DFT results

Crystal & Space group & Functional & Remark & Energy of mixing from Li and Y in the P63/mmc structure [meV/atom] \\
\hline
LiY₃ & No. 194 & PET-OMat-S (machine-learned potential) & doubtful: the cell and its end members may not have kept one structure & 176.3 \\